Computed values

## Si-H bond cleavage in SiH(GeH3)(OH)-H (SiGe cluster model) by aqueous HF, 3 additional explicit H₂O, etchant at 1 mol L⁻¹, associative reaction path
LC-ωPBE-D3(BJ)/SMD//B3LYP-D4 results
remark: this method missed its lab check; in ωB97M-V/SMD it lies below a neighboring minimum, so is no barrier from that side
ΔG_TS1 vs. isolated reactants (Si–F bond making plus 2 H transfers, T = 25 °C): 53.7 kJ mol⁻¹

## aqueous cleavage of the Ge-O bond of GeH2(GeH3)-OH (a cluster model of germanium) by water, in neat water with 3 additional explicit waters, associative route
LC-ωPBE-D3(BJ)/SMD//B3LYP-D4 results
remark: this method missed its lab check; in ωB97M-V/SMD it lies below a neighboring minimum, so is no barrier from that side
ΔG_TS1 vs. isolated reactants (Ge–O bond making plus 2 H transfers, T = 25 °C): 96.1 kJ mol⁻¹
Gibbs free energy ΔG at 25 °C of the second transition state, involving cleavage of the Ge–O bond and 2 hydrogen transfers, referenced to infinitely separated reactants: 97.5 kJ mol⁻¹